{"compound": "a-InGaZnO4 (low density, 5.24 g/cc)", "system": "O atom (neighbours Ga at 1.87 Å (which has 4 O), Ga at 1.91 Å (5 O), In at 2.14 Å (4 O); 3.65 Å from the defect) at an O vacancy (charge 0; the missing O was bonded to 2 In and 2 Zn; nearest metals In at 2.1 Å, In at 2.1 Å, Zn at 2.5 Å, Zn at 2.6 Å and Ga at 3.7 Å)", "method": "LAK on r²SCAN geometries", "remark": "such values missed their lab check; a learned potential made the glass; includes a lasting rearrangement of the glass", "oxygen-17 quadrupolar coupling C_Q [MHz]": 3.83, "EFG asymmetry parameter η": 0.53}
{"compound": "amorphous In-Ga-Zn oxide (In:Ga:Zn = 2:1:1)", "system": "O atom (bonded to 2 In and 1 Ga; to 2 In, 1 Ga and 1 Zn without the defect; 3.91 Å from the defect) at interstitial H (charge +1; as a hydroxyl; nearest metals Zn at 2.4 Å, In at 2.6 Å, Zn at 2.6 Å, Ga at 2.7 Å and In at 2.8 Å)", "method": "HSE06 on r²SCAN geometries", "remark": "such values missed their lab check; a learned potential made the glass; includes a lasting rearrangement of the glass", "oxygen-17 quadrupolar coupling C_Q [MHz]": 4.26}
{"compound": "a-InGaZnO (In:Ga:Zn = 1:1:4)", "system": "O atom (bonded to 3 Ga; 2.83 Å from the defect) at an O vacancy (charge +2; the missing O was bonded to 1 In, 1 Ga and 2 Zn; nearest metals Zn at 1.7 Å, Zn at 2.1 Å, Ga at 2.3 Å, In at 2.7 Å and Zn at 3.1 Å)", "method": "DFT-r2SCAN", "remark": "such values missed their lab check; a learned potential made the glass", "oxygen-17 quadrupolar coupling C_Q [MHz]": 5.70, "EFG asymmetry parameter η": 0.38}
{"compound": "a-InGaZnO (In:Ga:Zn = 1:3:2)", "system": "O atom (bonded to 1 Ga and 2 Zn at 1.85 to 1.95 Å), defect-free, quenched sample 1", "method": "r²SCAN with semicore states", "remark": "such values missed their lab check; a learned potential made the glass", "oxygen-17 quadrupolar coupling C_Q [MHz]": 4.37}
{"compound": "a-InGaZnO (In:Ga:Zn = 1:2:1)", "system": "O atom (bonded to 1 In and 2 Ga; 3.98 Å from the defect) at an O vacancy (charge 0; the missing O was bonded to 1 Ga and 3 Zn; nearest metals Zn at 1.5 Å, Zn at 1.6 Å, Zn at 1.6 Å, Ga at 2.7 Å and In at 3.5 Å)", "method": "DFT-r2SCAN", "remark": "such values missed their lab check; a learned potential made the glass", "oxygen-17 quadrupolar coupling C_Q [MHz]": 5.22, "EFG asymmetry parameter η": 0.37}
{"compound": "amorphous In2O3 (a-In2O3)", "system": "O atom (bonded to 3 In at 2.08 to 2.11 Å), defect-free, quenched sample 1", "method": "LAK on r²SCAN geometries", "remark": "such values missed their lab check; a learned potential made the glass", "oxygen-17 quadrupolar coupling C_Q [MHz]": 4.18}
{"compound": "a-InGaZnO (In:Ga:Zn = 2:2:1)", "system": "O atom (bonded to 1 In, 1 Ga and 2 Zn; 3.93 Å from the defect) at interstitial H (charge -1; as H on metal; nearest metals Zn at 1.6 Å, In at 2.3 Å, In at 2.6 Å, Ga at 3.4 Å and In at 3.6 Å)", "method": "DFT-r2SCAN", "remark": "such values missed their lab check; a learned potential made the glass; usually not the lowest form at this charge", "oxygen-17 quadrupolar coupling C_Q [MHz]": -3.61, "EFG asymmetry parameter η": 0.17}
{"compound": "amorphous indium gallium oxide with an atomic In:Ga ratio of 2:1", "system": "O atom (bonded to 2 In and 2 Ga; 3.28 Å from the defect) at interstitial H (charge +1; as a hydroxyl; nearest metals Ga at 2.3 Å, Ga at 2.5 Å, In at 2.7 Å, In at 3.1 Å and In at 3.3 Å)", "method": "LAK on r²SCAN geometries", "remark": "such values missed their lab check; a learned potential made the glass; includes a lasting rearrangement of the glass", "oxygen-17 quadrupolar coupling C_Q [MHz]": 2.69}